Calculated properties

[PBEsol ΔSCF on r2SCAN+rVV10 geometries] bare Ru(0001) surface, surface Ru atom (bonded to H and 9 Ru, and to C of the adsorbate; 0.1 Å above the adsorbate-free surface's top heavy atom; one of 2 alike) beside the adsorbed product of the step Ru(EtCp)2 → C14H17Ru* + H* (Ru(EtCp)2 dissociates at a C-H bond of an ethyl's CH3), coverage 0.99 per nm² (remark: its lab check passed, but had no case like this; the product may have lower forms): Ru 3d5/2 core-level binding energy relative to EF (calibrated against one experimental peak) = 279.81 eV, ΔBE(Ru 3d5/2) vs. the substrate peak = -0.18 eV